{"compound": "Al₃Sb₂As(112̄0) surface", "space_group": "#156", "system": "slab thickness = 6.4 Å", "method": "SCAN", "remark": "doubtful: it includes the strain energy of another functional's geometry", "E_surf [J m⁻²]": 0.72}
{"compound": "ordered AlP₀.₄As₀.₆(0 1 0) surface", "space_group": "#8", "system": "slab thickness = 5.9 Å", "method": "PET-OMAD-S (machine-learned potential)", "E_surf [J m⁻²]": 0.91}
{"compound": "WMoGeSi₃(1 1 0) surface", "space_group": "#99", "system": "slab thickness = 4.6 Å", "method": "MACE-MPA-0 (machine-learned potential)", "E_surf [J m⁻²]": 1.74}
{"compound": "ordered W₀.₅Mo₀.₅Si₂(1 1 0) surface", "space_group": "#74", "system": "slab thickness = 7.8 Å", "method": "r2SCAN+SOC", "remark": "doubtful: it includes the strain energy of another functional's geometry", "E_surf [J m⁻²]": 2.58}
{"compound": "ordered Hf₀.₅Zr₀.₅O₂(0 1 0) surface", "space_group": "#11", "system": "slab thickness = 7.2 Å", "method": "DFT (LDA)", "remark": "doubtful: it includes the strain energy of another functional's geometry", "E_surf [J m⁻²]": 1.31}
{"compound": "AgAl₃(0 1 0) surface", "space_group": "#12", "system": "slab thickness = 8.9 Å", "method": "EAM (force field)", "E_surf [J m⁻²]": 1.09}
{"compound": "ordered TiGe₀.₅Si₁.₅(0 0 1) surface", "space_group": "#13", "system": "slab thickness = 4.3 Å", "method": "SevenNet-l3i5 (machine-learned potential)", "E_surf [J m⁻²]": 1.53}
{"compound": "LiBiO₃(112̄0) surface", "space_group": "#167", "system": "slab thickness = 5.5 Å", "method": "MACE-MPA-0 (machine-learned potential)", "E_surf [J m⁻²]": 0.79}
{"compound": "hexagonal close-packed Ni(112̄0) surface", "system": "slab thickness = 3.7 Å", "method": "EAM (force field)", "E_surf [J m⁻²]": 2.06, "observed": "Ni (Fm-3m): mean surface energy 2.28 J/m² (crystal-vapor)"}
{"compound": "CsCl-type MgRh(1 1 0) surface", "system": "slab thickness = 6.6 Å", "method": "DFT-PBE", "E_surf [J m⁻²]": 1.56}
{"compound": "Li₂PbGeS₄(1 0 0) surface", "space_group": "#121", "system": "slab thickness = 16.2 Å", "method": "LAK", "remark": "doubtful: it includes the strain energy of another functional's geometry", "E_surf [J m⁻²]": 0.48}
{"compound": "ordered Mg₀.₅Zn₀.₅O(0 1 0) surface", "space_group": "#12", "system": "slab thickness = 6.0 Å", "method": "DFT-PBEsol", "E_surf [J m⁻²]": 1.86}
{"compound": "YB6", "space_group": "Pm-3m", "system": "(111) surface, 7.0 Å film", "method": "PET-OMat-S (machine-learned potential)", "E_surf [J m⁻²]": 1.43}
{"compound": "Mg₃SSe₂(112̄0) surface", "space_group": "#156", "system": "slab thickness = 4.1 Å", "method": "rSCAN", "remark": "doubtful: it includes the strain energy of another functional's geometry", "E_surf [J m⁻²]": 0.47}
{"compound": "VGe2", "space_group": "P6222", "system": "(0001) surface, 4.4 Å film", "method": "DFT (LDA)", "remark": "doubtful: it includes the strain energy of another functional's geometry", "E_surf [J m⁻²]": 1.76}
{"compound": "Rh₃Ni₂(1 0 0) surface", "space_group": "#12", "system": "slab thickness = 11.3 Å", "method": "MACE-MPA-0 (machine-learned potential)", "E_surf [J m⁻²]": 2.13}
{"compound": "Hf₃CN₂(101̄0) surface", "space_group": "#164", "system": "slab thickness = 8.3 Å", "method": "PET-OMat-S (machine-learned potential)", "E_surf [J m⁻²]": 2.53}
{"compound": "Al₂B₂As₃Sb(0 1 0) surface", "space_group": "#8", "system": "slab thickness = 5.6 Å", "method": "DFT-PBEsol", "E_surf [J m⁻²]": 0.80}
{"compound": "HfTiRuCu(1 1 0) surface", "space_group": "#99", "system": "slab thickness = 8.8 Å", "method": "SevenNet-l3i5 (machine-learned potential)", "E_surf [J m⁻²]": 1.46}
{"compound": "NiCuAl₂(0 1 0) surface", "space_group": "#8", "system": "slab thickness = 5.8 Å", "method": "PET-OMat-S (machine-learned potential)", "E_surf [J m⁻²]": 1.70}
{"compound": "TiRuNiAl(1 1 0) surface", "space_group": "#99", "system": "slab thickness = 4.3 Å", "method": "DFT (LDA)", "remark": "doubtful: it includes the strain energy of another functional's geometry", "E_surf [J m⁻²]": 2.38}
{"compound": "ZrNb₂(0 1 0) surface", "space_group": "#69", "system": "slab thickness = 14.8 Å", "method": "PW91", "remark": "doubtful: it includes the strain energy of another functional's geometry", "E_surf [J m⁻²]": 1.69}
{"compound": "PtCoO₂(112̄0) surface", "space_group": "#166", "system": "slab thickness = 5.7 Å", "method": "DFT-PBE", "E_surf [J m⁻²]": 1.53}
{"compound": "TaN(101̄0) surface", "space_group": "#194", "system": "slab thickness = 10.1 Å", "method": "DFT-PBE", "E_surf [J m⁻²]": 1.69}
{"compound": "ZnTe", "space_group": "F-43m", "system": "(110) surface, 6.6 Å film", "method": "DFT-PBE", "E_surf [J m⁻²]": 0.26, "observed": "surface energy 0.56 J/m² ((110) face, fracture energy, fracture experiments)"}
{"compound": "NiS₂(0 0 1) surface", "space_group": "#62", "system": "slab thickness = 8.3 Å", "method": "WC", "remark": "doubtful: it includes the strain energy of another functional's geometry", "E_surf [J m⁻²]": 0.65}
{"compound": "GeO₂(0 0 1) surface", "space_group": "#96", "system": "slab thickness = 9.1 Å", "method": "DFT (LDA)", "remark": "doubtful: it includes the strain energy of another functional's geometry", "E_surf [J m⁻²]": 1.66}
{"compound": "Mg₂SnO₄(0 1 0) surface", "space_group": "#55", "system": "slab thickness = 9.8 Å", "method": "DFT-PBEsol", "E_surf [J m⁻²]": 1.07}
{"compound": "Si2GeN4", "space_group": "P21/m", "system": "(010) surface, 5.9 Å film", "method": "PBE+D3(BJ)", "remark": "doubtful: it includes the strain energy of another functional's geometry", "E_surf [J m⁻²]": 2.64}
{"compound": "tetragonal Fe₂B(1 0 1) surface", "space_group": "#140", "system": "slab thickness = 4.8 Å", "method": "MACE-MPA-0 (machine-learned potential)", "E_surf [J m⁻²]": 2.75}
{"compound": "WMoGe2Si2", "space_group": "Amm2", "system": "(010) surface, 7.0 Å film", "method": "DFT-PBE", "E_surf [J m⁻²]": 1.89}
{"compound": "Ti4CN3", "space_group": "P4/mmm", "system": "(110) surface, 6.3 Å film", "method": "DFT (r2SCAN)", "remark": "doubtful: it includes the strain energy of another functional's geometry", "E_surf [J m⁻²]": 1.47}